Computed values

Within HSE06, La on the Hf site next to F on the O site in baddeleyite-type hafnia is found to have a metastable (0/1-) thermodynamic transition level above the valence band edge of 5.63 eV, a metastable (0/1-) thermodynamic transition level below the conduction band edge of 0.06 eV, a metastable (1-/2-) thermodynamic transition level above the valence band edge of 5.51 eV and a metastable (1-/2-) thermodynamic transition level below the conduction band edge of 0.18 eV.